Within DFT-HSE06, Ag2InGaO4 (P2/m) is found to have a calculated electronic band gap of 1.68 eV.
Cd2SiO4 (Imma) was studied in DFT-r2SCAN, where its formation energy from the elements equals -2.00 eV per atom.
Within DFT-HSE06, Ca6PbO8 (Fm-3m) is found to have a net magnetic moment μ of 0.00 μB/atom.
Within a photodiode's simulation (drift-diffusion, with HSE06's gap and AMSET on r2SCAN's bands), Bi2Ag4O5 (Pnna) is found to have a photodiode 3 dB bandwidth of 0.35 GHz, a bandwidth-efficiency product of 0.35 GHz, a saturation photocurrent per unit area of 27.3 A/cm² and a quantum efficiency under 248 nm illumination of 100 %.
The (010) surface of MgAl2GeN4 (Pmn21) was studied in DFT-r2SCAN, where its surface energy σ equals 1.99 J/m^2.
Within r2SCAN+rVV10, Ga2SiS (I-42d) is found to have a lowest zone-center optical phonon frequency of 84 1/cm, a wavenumber of the highest vibrational mode at the Brillouin zone center with TO–LO splitting of 421 1/cm and a maximum eigenvalue of the total (electronic + ionic) static dielectric tensor of 14.6.
zinc-blende MgTe was studied in strained cells' stresses (r2SCAN+rVV10), where its longitudinal modulus M passed to AMSET equals 56 GPa.
Fe6VGe (R3m) was studied in DFT-r2SCAN, where its shear modulus of elasticity equals 68 GPa and its Young modulus equals 179 GPa.